Calculated properties

* β-ZrNCl, pressure: 1.5 GPa: PBE+D3(BJ) change in volume -2.999 %
* cubic BAs (F-43m, #216), (001) biaxial strain, ε = +2.25%: PBEsol on HSE06 bands with spin–orbit coupling electron mobility at 300 K (mean over directions) 1937 cm²/(V s), electron mobility at 300 K (in the strained plane, on average) 2691 cm²/(V s), electron mobility at 300 K (normal to the strained plane) 429.4 cm²/(V s), hole mobility at 300 K (mean over directions) 8609 cm²/(V s), hole mobility at 300 K (in the strained plane, on average) 8925 cm²/(V s), hole mobility at 300 K (normal to the strained plane) 7979 cm²/(V s)